Calculated properties

## V_O with added H near the a-Al2O3/a-InGaZnO4 interface, 2.0 Å into the amorphous Al2O3 from interface 1
HSE06 results
remark: one site in one model; the defect moves or rebonds away from this site; a lower structure may be missing; the passivant doesn't stay bonded at the defect; binding against interstitial H probably comes from the glass's unlike sites, not an attraction; includes a wider rearrangement of the stack; its depth differs with its charge; not checked against measurements
Eb(H) referenced to H interstitial 5.2 Å inside a-Al2O3, bound > 0, EF = midgap of a-InGaZnO4: 0.39 eV